DFT results

Co5Pt (R-3m) | DFT-r2SCAN | net moment: 1.62 μB per atom
Nb5MoB12 (Pmmm) | DFT-r2SCAN (remark: the magnetic order is undecided) | net moment: 0.02 μB per atom
ordered Ga0.75Al0.25 (Pm-3m) | DFT-PBEsol | net moment: 0.00 μB per atom
FePt2ScO6 (Cccm) | r2SCAN+U | net moment: 0.00 μB per atom
Ag2BeSnS4 (I-4) | DFT-r2SCAN | net moment: 0.00 μB per atom
Li4Mg2GaAl (R3m) | DFT-r2SCAN | net moment: 0.00 μB per atom
Li2InAl (Pmma) | DFT-r2SCAN | net moment: 0.00 μB per atom
Ca3YO4 (I4/mmm) | DFT-r2SCAN | net moment: 0.00 μB per atom
K6O (I4/mmm) | DFT-r2SCAN | net moment: 0.00 μB per atom
Nb4CoSi (P4/mcc) | DFT-r2SCAN | net moment: 0.00 μB per atom
Ba4PdAs2 (Cc) | r2SCAN+rVV10 | net moment: 0.00 μB per atom
Ga3AlP4 (Pmn21) | HSEsol | net moment: 0.00 μB per atom
RbDyP2O7 (P21/c) | DFT-r2SCAN (remark: 4f moments left out) | net moment: 0.00 μB per atom
Re3Ir (P6_3/mmc) | DFT-r2SCAN | net moment: 0.00 μB per atom
PtSi2 (Cmce) | rev-vdW-DF2 | net moment: 0.00 μB per atom
ZrNb6In (R-3m) | r2SCAN+rVV10 | net moment: 0.00 μB per atom